| crystal | system | method | remark | result |
|---|---|---|---|---|
| short-circuited Au(001)/PbTiO3(001)/Au(001) capacitor with a tetragonal P4mm film | PbO-terminated, 17 cation planes thick, fcc Au electrodes lattice-matched to the film, sharp monodomain model, cation planes numbered from the interface P points away from | r2SCAN+rVV10 | not checked against measurements; the electrode is strained by up to 5.7% | DOS(EF) of cation plane 13 0.00064 per eV per cation; DOS(EF) of cation plane 14 0.00083 per eV per cation; DOS(EF) of cation plane 15 0.0074 per eV per cation; DOS(EF) of cation plane 16 0.017 per eV per cation; DOS(EF) of cation plane 17 0.15 per eV per cation |
| short-circuited capacitor of tetragonal P4mm PbZr0.5Ti0.5O3(001) with Ir-terminated IrAl(001) electrodes | 16 cation planes thick, ending in (Zr,Ti)O2 below and PbO above, ordered alloy, CsCl-type IrAl strained to fit the film, abrupt single-domain model, polarized away from the top interface, planes counted from the interface that the polarization points away from | r2SCAN+rVV10 | not checked against measurements; the electrode is strained by up to 5.7% | DOS(EF) of cation plane 13 0.0032 per eV per cation; DOS(EF) of cation plane 14 0.085 per eV per cation; DOS(EF) of cation plane 15 0.021 per eV per cation; DOS(EF) of cation plane 16 0.18 per eV per cation |